Computed values

compound; space group; system; method; surface energy per unit area [J/m^2]
Ga2RuCa; Pnma; (100) surface plane, 11.0 Å film; MACE-MPA-0 (machine-learned potential); 1.1